Computed values

crystal; space group; functional; remark; mixing energy relative to SnPb₅SeTe₅ and SnPb₅SeS₅ in the Pm structure [meV per atom]
SnPb₅SeTe₂S₃; Pm, monoclinic; r2SCAN-L; doubtful: it includes the strain energy of another functional's geometry; 41.47